Simulation summary

Task: estimate the r2SCAN+rVV10 result for a (112)-oriented surface of Th3C4As in I-42m.
Answer: γ_surf 1.07 J m⁻²

Task: estimate the r2SCAN result for SiC in Cmc21.
Answer: calculated min. direct gap 2.88 eV
Experiment gives SiC (cubic, F-43m) a smallest direct gap of 6.0 eV (300 K).

Task: estimate the LDA result for Hf6Ta3Sn4C6 in P-3m1.
Answer: heat of formation -0.78 eV atom⁻¹

Q: What does r2SCAN give for RbKW2O6 in Fm-3m?
A: The net spin moment is 0.00 Bohr magnetons per atom.

Q: What does r2SCAN give for TlSrPb2SnV3O12 in P-1?
A: The density ρ is 5.79 g/cc, the formation energy ΔE_cp relative to the most competing phases is 17 meV atom⁻¹ and the cohesive energy (E_coh) is 5.29 eV atom⁻¹.

Q: What does r2SCAN+U give for Rb2Cu3O4 in C2/m?
A: The heat of formation is -1.03 eV atom⁻¹.

Q: What does r2SCAN give for the point defect v_Al^0 in Sc6Al4B9 in P3m1 (aluminum-rich environment)?
A: The defect formation energy is -0.33 eV.

Task: estimate the the study of a defect in HSE06 (with r2SCAN's lattice and size correction) result for the point defect v_O in TaSbO5 in P21/c.
Answer: energy distance from the anion vacancy's deepest charge transition level to the closer band edge with the HSE06 hybrid functional 2.21 eV

Q: What does r2SCAN give for Ta2Co2GeSi in P-4m2?
A: The bulk elastic modulus is 212 GPa.

Q: What does r2SCAN give for Ga4As2O9 in Pbam?
A: The atomic volume is 12.3 Å3/atom.

Q: What does r2SCAN+rVV10 give for a (100)-oriented surface of ordered Sn0.5Ge0.5Se2 in I-4?
A: The γ_surf is 0.47 J m⁻².

Task: estimate the r2SCAN+rVV10 result for a (10-13)-oriented surface of NaTaTe2 in P63/mmc (remark: may be polar).
Answer: γ_surf 0.55 J m⁻²